Calculated properties

Within HSE, an In-for-Al substitution (In<sub>Al</sub>) (next to 1 As and 3 Sb) in trigonal Al<sub>4</sub>PAsSb<sub>2</sub> (P3m1) (1 out of 36) is found to have a calculated largest gap near E<sub>F</sub> of 0.995 eV and a calculated energy gap between occupied and unoccupied states of 0.995 eV. Au2Ag3 (R-3m) was studied in r²SCAN, where its formation energy per atom equals -0.05 eV atom⁻¹. Within HSE, Ge substituting for C (next to 4 Si) in Ta2TiSi2C5 (P3m1) (1 in 15) is found to have a ΔE<sub>sub</sub> of 1.34 eV. Within GGA-PBEsol, the (100) surface of tetragonal ordered Mg<sub>0.8</sub>Zn<sub>0.2</sub>Se (I-4m2) (4.1 Å thin film) is found to have a specific surface energy of 0.41 J/m^2. Within HSE, a slab cut parallel to the (10-10) plane of GdLa<sub>2</sub>O<sub>3</sub> (thickness t ≈ 9 Å (ordered-cell indices), Y substitution at the outermost La sites) is found to have a work function of 3.39 eV. orthorhombic SrAu<sub>2</sub>AgGe (Imm2) was studied in HSE, where its calculated energy band gap equals 0.00 eV. A freestanding sheet of rhombohedral MnPt<sub>3</sub>O<sub>8</sub> (R-3m) (layer number N = 1) was studied in LDA (remark: not the ground state), where its net magnetic moment μ equals 0.25 μB/atom. A Nb-for-Ge substitution (Nb<sub>Ge</sub>) in tetragonal GeS<sub>2</sub> (I-42d) (1 out of 10) was studied in r²SCAN, where its total magnetic moment per cell equals 1 μB and its largest atomic spin magnetic moment equals 0.538 μB. A Sb-for-Te substitution (Sb<sub>Te</sub>) (site 3 of 5) in trigonal ordered WSe<sub>0.75</sub>Te<sub>1.25</sub> (P3m1) (1 out of 15) was studied in HSE (remark: doubtful: it includes the strain energy of another functional's geometry), where its ΔE<sub>sub</sub> equals 1.37 eV. Within HSE, a neutral missing Se atom (v<sub>Se</sub>) (site 2 of 2) in trigonal Cd<sub>6</sub>SSe<sub>5</sub> (P31m) (36-site supercell) is found to have a calculated largest gap near E<sub>F</sub> of 1.909 eV and a calculated energy gap between occupied and unoccupied states of 1.909 eV. Within r²SCAN, the (11-20) surface of rhombohedral Co<sub>4</sub>Pd (R-3m) (5.1 Å thin film) is found to have a net magnetic moment μ of 1.61 μB/atom. A neutral missing As atom (v<sub>As</sub>) in tetragonal Fr<sub>2</sub>AsOF<sub>5</sub> (I4mm) (36-site supercell) was studied in v2-sregTM, where its total magnetic moment per cell equals 1 μB and its largest atomic spin magnetic moment equals 0.208 μB. Within HSE, Si substituting for Al (site 2 of 5) in La2AuAl7 (P4mm) (1 in 28) is found to have an average DOS within approximately ±0.4 eV of the Fermi level of 0.333 states/eV per atom. Within r²SCAN, the (100) surface of tetragonal ZrPd<sub>5</sub>Ag<sub>2</sub> (I4/mmm) (4.0 Å thin film) is found to have a work function of 4.59 eV. tetragonal Hf<sub>3</sub>Te (I-4) was studied in HSE, where its average DOS within approximately ±0.4 eV of the Fermi level equals 0.482 states/eV per atom. Within HSE12, the (10-10) surface of hexagonal ordered Ta<sub>0.5</sub>Nb<sub>0.5</sub>N (P-62m) (14.6 Å thin film) is found to have a work function of 4.57 eV.